Simulation summary

Q: What does SevenNet-l3i5 (machine-learned potential) give for a (010) slab of RhNi3Si2 (No. 26) (film 20.7 angstroms in thickness)?
A: The γ_surf is 1.84 J/m².

Task: estimate the HSE06 result for a (110) slab of ordered Hf0.8Zr0.2Co (No. 123) (film 6.6 angstroms in thickness) (remark: doubtful: it includes the strain energy of another functional's geometry).
Answer: γ_surf 2.34 J/m²

Task: estimate the r2SCAN result for a (100) slab of MgLaIrGe2 (No. 119) (film 8.3 angstroms in thickness).
Answer: γ_surf 1.27 J/m²

Task: estimate the rigid-ion Morse (force field) result for a (100) slab of ordered Mg0.25Zn0.75O (No. 139) (film 8.5 angstroms in thickness).
Answer: γ_surf 1.03 J/m²